{"compound": "monoclinic HfO2", "space_group": "P21/c", "system": "Mg on Hf's site next to Si on Hf's site, in its lowest form at each charge", "method": "hybrid DFT (HSE06)", "remark": "not checked against measurements", "lowest principal value of the force dipole tensor at defect charge q = -2, Fermi level at the top of the valence band (positive when it dilates the crystal) [eV]": -9.3, "P_2 (principal elastic dipole components ordered P_1 ≤ P_2 ≤ P_3, positive = expansive), q = -2, E_F = E_VBM [eV]": 0.8, "largest elastic dipole eigenvalue at charge -2, Fermi energy at the valence-band maximum (positive if the lattice expands) [eV]": 7.8}
{"compound": "α-Al2O3", "space_group": "R-3c", "system": "magnesium–copper complex (Mg(Al)–Cu(i)), most stable configuration of each charge state", "method": "hybrid DFT (HSE06)", "remark": "the supercell may bias an open shell's anisotropy; not checked against measurements", "lowest principal value of the force dipole tensor at defect charge q = +1, Fermi level at the top of the valence band (positive when it dilates the crystal) [eV]": 11.3, "P_2 (principal elastic dipole components ordered P_1 ≤ P_2 ≤ P_3, positive = expansive), q = +1, E_F = E_VBM [eV]": 15.6, "largest elastic dipole eigenvalue at charge +1, Fermi energy at the valence-band maximum (positive if the lattice expands) [eV]": 37.3}
{"compound": "bixbyite In2O3", "space_group": "Ia-3", "system": "Ag on In's site, in its lowest form at each charge", "method": "hybrid DFT (HSE06)", "remark": "not checked against measurements", "lowest principal elastic dipole moment at charge 0 (positive sign: defect expands the lattice) [eV]": -4.3, "middle principal value of the elastic dipole tensor P_ij at q = 0 (positive = expands the crystal) [eV]": 2.0, "highest principal component of the elastic dipole tensor, P_max (charge state 0, positive for expansion of the host) [eV]": 5.5}
{"compound": "4H-SiC", "system": "vanadium dopant on a silicon site neighboring a carbon-site vacancy, most stable configuration of each charge state", "method": "HSEsol", "remark": "the spin is unsure; not checked against measurements", "lowest principal elastic dipole moment at charge 0 (positive sign: defect expands the lattice) [eV]": -10.6, "middle principal value of the elastic dipole tensor P_ij at q = 0 (positive = expands the crystal) [eV]": -3.3, "highest principal component of the elastic dipole tensor, P_max (charge state 0, positive for expansion of the host) [eV]": 7.9}
{"compound": "quartz-type GeO2", "system": "antimony interstitial defect (Sb(i)), in the energetically most favorable arrangement on its migration route", "method": "DFT (r2SCAN)", "remark": "a rival form or path lies close; not checked against measurements", "lowest principal value of the force dipole tensor at defect charge q = +3, Fermi level at the top of the valence band (positive when it dilates the crystal) [eV]": -0.1, "P_2 (principal elastic dipole components ordered P_1 ≤ P_2 ≤ P_3, positive = expansive), q = +3, E_F = E_VBM [eV]": 4.3, "largest elastic dipole eigenvalue at charge +3, Fermi energy at the valence-band maximum (positive if the lattice expands) [eV]": 12.5}
{"compound": "β-Ga2O3", "space_group": "C2/m", "system": "Fe on Ga's site next to interstitial Li, in its lowest form at each charge", "method": "DFT (r2SCAN)", "remark": "the supercell may bias an open shell's anisotropy; not checked against measurements", "lowest principal value of the force dipole tensor at defect charge q = +1, Fermi level at the top of the valence band (positive when it dilates the crystal) [eV]": 3.2, "P_2 (principal elastic dipole components ordered P_1 ≤ P_2 ≤ P_3, positive = expansive), q = +1, E_F = E_VBM [eV]": 7.3, "largest elastic dipole eigenvalue at charge +1, Fermi energy at the valence-band maximum (positive if the lattice expands) [eV]": 13.3}
{"compound": "cubic diamond (C)", "system": "boron–germanium complex (B(C)–Ge(C)), most stable configuration of each charge state", "method": "DFT (r2SCAN)", "remark": "the pair may not be bound", "lowest principal value of the force dipole tensor at defect charge q = -1, Fermi level at the top of the valence band (positive when it dilates the crystal) [eV]": 35.7, "P_2 (principal elastic dipole components ordered P_1 ≤ P_2 ≤ P_3, positive = expansive), q = -1, E_F = E_VBM [eV]": 35.7, "largest elastic dipole eigenvalue at charge -1, Fermi energy at the valence-band maximum (positive if the lattice expands) [eV]": 36.0}
{"compound": "α-quartz SiO2", "space_group": "P3_221", "system": "carbon–lithium complex (C(Si)–Li(i)), most stable configuration of each charge state", "method": "hybrid DFT (HSE06)", "remark": "not checked against measurements", "lowest principal value of the force dipole tensor at defect charge q = +1, Fermi level at the top of the valence band (positive when it dilates the crystal) [eV]": -10.1, "P_2 (principal elastic dipole components ordered P_1 ≤ P_2 ≤ P_3, positive = expansive), q = +1, E_F = E_VBM [eV]": -6.4, "largest elastic dipole eigenvalue at charge +1, Fermi energy at the valence-band maximum (positive if the lattice expands) [eV]": -2.9}